indium gallium zinc oxide (InGaZnO$_{4}$) in P2/m, fluorine in an interstitial position (F$_{i}$), ordered cations, spin moment of 2 μB in the +1 charge state and 1 μB in the 0 charge state, with the 0 state in a metastable geometry | DD-r2SCAN (remark: the same atoms are lower as another defect; such values missed their lab check) | vertical emission energy if radiative (electron capture at charge +1): 1.57 eV | vertical photoionization energy (hole release from charge +1): 2.51 eV
a-SiO$_{2}$ slab with a trimethylsilyloxy surface density of 2.1/nm² and a surface OH density of 2.1/nm², etch step (*O)3Si(OH) + HF(g) → (*O)2SiF(OH) + *OH (HF breaking the Si-O back bond), reaction site: Si, initial bonds to O: 1.60, 1.61, 1.62 and 1.65 Å, bond broken: 1.60 Å, cell area: 1.45 nm² | HSE06-D3(BJ)//r2SCAN+rVV10 with a CCSD(T) cluster correction (remark: r2SCAN+rVV10 missed its lab check on barriers; one patch of a glass that a learned potential made; one site of one small amorphous model) | activation barrier (from the adsorbed state): 1.58 eV | transition-state energy (relative to the separated reactants): 1.20 eV | reverse barrier: 0.58 eV
conversion of adsorbed CHC(CH)O and adsorbed oxygen into adsorbed CHC(C)O and adsorbed OH on Ru(10$\bar{1}$5) | rev-vdW-DF2 (remark: this method missed its lab check) | activation barrier from the separately adsorbed reactants: 1.58 eV
O(2×1)/Mo(110) with threefold-hollow adsorption at θ_O = 0.5, C atom (in C2H5; bonded to 2 H and C, and to 2 Mo of the surface) of reacted ZnEt2 (split into C2H5Zn (on Mo) and C2H5 (on Mo)), areal coverage of 0.89 per square nanometer | RPBE ΔSCF on r2SCAN+rVV10 geometries (remark: not checked against measurements; other products may be lower) | core-level C 1s binding-energy shift (relative to C bonded to 2 H, C and Zn in gaseous ZnEt2, after adding the adsorbate-free surface's work function): -0.98 eV
Si(111), with one H on each top Si atom, etch step (*Si)Ge(OH)3 + H2O(g) → *SiH + Ge(OH)4(g) (H2O breaking the last Ge-Si back bond), 1.15 nm² cell | r2SCAN+rVV10 | zero-point correction to the activation barrier (from the adsorbed state): -0.06 eV | zero-point correction to the transition-state energy (relative to the separated reactants): 0.05 eV | zero-point correction to the adsorption energy before reaction: 0.1 eV | zero-point correction to the reaction energy (from the separated reactants to the separated products): -0.01 eV
hydroxylated monoclinic HfO2(-111), with 2.3 terminal OH and 2.3 bridging OH per nm², reaction OH* + CF3COOH → O2CCF3* + H2O (surface group's replacement), 1.31 nm² cell | rev-vdW-DF2//r2SCAN+rVV10 (remark: not checked against measurements; a barrierless path may exist; a higher saddle may lie on the way; the saddle covers only a later part of the step; the saddle may be that of another motion) | activation barrier (from the start of the path): 0.02 eV | transition-state energy (relative to the separated reactants): -1.56 eV | reverse barrier (from the adsorbed products): 0.32 eV | overall barrier (largest rise from any state to a later one, desorption included): 1.09 eV